First-principles data

compound & space group & case & observed & functional & result \\
\hline
Li$_2$MgGe & Fm-3m, cubic & - & - & DFT-r2SCAN & mass per unit volume 2.94 g/cm^3; E$_{compound}$ − E$_{competing}$ phases 86 meV per atom; cohesion energy 2.48 eV/atom; N(E$_F$) 0.17 per eV per atom \\
Cs$_2$ZnF$_4$ & I4/mmm, tetragonal & - & - & DD-r2SCANH with spin-orbit coupling & computed energy band gap 9.95 eV \\
PbBrCl$_3$ & C2/m, monoclinic & - & - & r2SCAN+rVV10 & enthalpy of formation -0.90 eV/atom \\
ordered chalcopyrite zinc tin phosphide & - & temperature: 300, doping: 18 & - & a constant relaxation time in r2SCAN with spin-orbit coupling & thermopower at room temperature for electron doping of 10¹⁸ cm⁻³ within the constant scattering time approximation -236 uV/K; thermoelectric power from the band structure alone at a hole density of 10¹⁸ cm⁻³ and 300 K 512 uV/K \\
InMo2S4 & R-3m & - & - & DFT-r2SCAN & net magnetization 0.00 μB/atom \\
RhAsO & P2$_1$3, cubic & - & - & r2SCAN+rVV10 & enthalpy of formation -0.97 eV/atom \\
PbCuScS$_3$ & P2$_1$/m, monoclinic & - & - & DFT-HSE06 & computed energy band gap 1.94 eV \\
LiSc$_2$MoSi$_2$ & P2$_1$/m, monoclinic & - & - & DFT-r2SCAN & highest Γ-point phonon frequency without LO–TO splitting 423 cm^-1; minimum optical vibrational frequency 124 cm^-1; rms vibrational wavenumber 269 cm^-1 \\
K$_3$TlAl$_4$Te$_8$ & Cc, monoclinic & - & - & DFT-r2SCAN & cell volume per atom 35.8 Å^3/atom \\
Na$_3$H(OH)$_2$ & Cm, monoclinic & - & - & GW (G₀W₀@r2SCAN) & computed energy band gap 6.76 eV \\
KNa2Cu3Sb2 & R-3m & - & - & DFT-HSE06 & computed E$_g$ (direct) 1.12 eV \\
RbAl$_3$Te$_5$ & Cm, monoclinic & - & - & DFT-HSE06 & computed energy band gap 1.69 eV \\
Sm$_2$CoAlO$_6$ & P2$_1$/c, monoclinic & - & - & r2SCAN+U & cell volume per atom 10.5 Å^3/atom \\
Li$_2$PdH$_3$ & Immm, orthorhombic & - & - & DFT-r2SCAN & cell volume per atom 9.1 Å^3/atom \\
CaZn$_5$ & P6/mmm, hexagonal & - & - & DFT-r2SCAN & phonon-limited electrical resistivity at room temperature in the lowest-resistivity direction 9.42 μΩ-cm; ratio of the resistivity along the least conductive direction to that along the most conductive 1.52; r2SCAN electron-phonon resistivity at 77 K in the Ziman approximation 2.24 μΩ-cm; r2SCAN relative temperature coefficient of the electron-phonon resistivity, d(ln ρ)/dT, at room temperature 0.35 % per K; Drude mean free time of electrons at room temperature from the r2SCAN functional 10.1 fs; ħω_p (r²SCAN) 6.30 eV \\
MgIn$_3$ & Pm-3m, cubic & - & - & DFT-r2SCAN & cell volume per atom 24.3 Å^3/atom \\
Zr$_6$RuTe$_2$ & P-62m, hexagonal & - & - & phonons alone in PBEsol, at 300 K & electron mean free path λ (300 K) 3.3 nm \\
cubic perovskite sodium antimonate & - & - & NaSbO3 (R-3): density = 4.8 g/cm³ (powder, commercial grade, about 95% pure); NaSbO3 (ilmenite, R-3): band gap = 3.6 eV & DFT-HSE06 & computed E$_g$ (direct) 2.69 eV; mass per unit volume 5.42 g/cm^3; E$_{compound}$ − E$_{competing}$ phases 138 meV per atom \\
Ca3Mg2P8 & C2/m & - & - & r2SCAN+rVV10 & low-frequency dielectric constant 16.3 \\
GaCl & Cmcm & - & - & DFT-HSE06 & computed energy band gap 1.71 eV \\
V$_3$Pd$_7$PH$_4$ & Pmmm, orthorhombic & - & - & DFT-PBEsol & mass per unit volume 9.24 g/cm^3; N(E$_F$) 0.91 per eV per atom \\
rock salt silver(I) chloride & - & - & density = 5.6 g/cm³ (cerargyrite), cohesive energy = 545 kJ/mol, or 2.82 eV per atom (heats of formation) & r2SCAN+rVV10 & mass per unit volume 5.72 g/cm^3; E$_{compound}$ − E$_{competing}$ phases -49 meV per atom; cohesion energy 2.91 eV/atom \\
lithium cadmium vanadate (LiCdVO$_4$) & Cmcm, orthorhombic & temperature: 300 & - & DFT-r2SCAN & κ$_L$ along c at room temperature (r2SCAN-BTE) 6.19 W m-1 K-1 \\
calcium imide (CaNH) & R3m, rhombohedral & - & - & evGW0 from PBE & evGW0 direct band gap 4.64 eV \\